First-principles data

When an O atom (bonded to 1 In and 2 Zn; 2.77 Å from the defect) at interstitial H (charge -1; as H on metal; nearest metals Zn at 1.8 Å, Zn at 2.0 Å, Ga at 2.0 Å, Ga at 2.8 Å and Zn at 3.1 Å) in melt-quenched amorphous InGaZnO4 (quench rate 3 K/ps) is calculated with LAK on r2SCAN geometries (remark: such values missed their lab check; a learned potential made the glass; usually not the lowest form at this charge), the quadrupole coupling C_Q of ¹⁷O is 1.29 MHz.